ordered AlAs₀.₂Sb₀.₈ (space group Imm2) was studied in r2SCAN+rVV10 (remark: doubtful: it includes the strain energy of another functional's geometry), where its formation energy equals -0.30 eV per atom.
the lanthanum scandium oxide LaSc₃O₆ (space group R3) was studied in HSE, where its formation energy equals -3.70 eV per atom.